PBEsol ΔSCF on r2SCAN+rVV10 geometries gives a C atom (in C2H8NSi; bonded to 3 H and N; C-N 1.48 Å) of reacted SiH3(NMe2) (split into C2H8NSi (on O and Zn) and H (on Ga)) on bare, unpassivated amorphous InGaZnO4 (adsorbed at an areal density of 0.86/nm²) (remark: not checked against measurements; one small patch, and a learned potential made the glass; other products may be lower) a core-level C 1s binding-energy shift (relative to C bonded to 3 H and N in gaseous SiH3(NMe2)) of 0.40 eV.